DFT results

SiO2 (amorphous), one Cl2 molecule, guest at the saddle point in one glass model's migration bottleneck, inside a ring with 9 Si and 9 O members, centred 2.17 Å from the nearest atom before gas insertion, tightest contact Cl to O 2.71 Å / r2SCAN+rVV10 (remark: a learned potential made the glass) / Bader charge of the molecule 0.02 e / bond length in the molecule 1.983 Å / largest displacement of an atom of the glass 0.59 Å / strain energy of the glass 0.81 eV
methyl-terminated OSG (SiCOH) with Me/Si ≈ 0.67 (Si27C18O45H54 cell), one Cl2 molecule, transition state with closest guest–host pair Cl···H at 2.61 Å, in one cell's bottleneck centred 1.81 Å from the nearest atom of the glass without the guest / r2SCAN+rVV10 (remark: the glass is a bond-switching model; for the intact gas, which may also react with the glass; a lower path may be missing; the top is approximate, as no saddle converged) / Bader charge of the molecule 0.01 e / bond length in the molecule 1.973 Å / largest displacement of an atom of the glass 2.14 Å / strain energy of the glass 0.75 eV
glassy phosphosilicate network of composition Si32P4O74 with 0.125 P atoms per Si, one triplet O2 molecule, static structure, most stable location in one simulation box, center-to-nearest-atom distance in undisturbed glass: 3.09 Å, shortest O···O contact: 3.09 Å / r2SCAN+rVV10 (remark: the glass is a bond-switching model; the search can miss sites where the gas takes an electron or reacts) / Bader charge of the molecule -0.02 e / share of the free molecule's spin that stays on it 0.99 / bond length in the molecule 1.225 Å / largest displacement of an atom of the glass 0.03 Å / strain energy of the glass 0.00 eV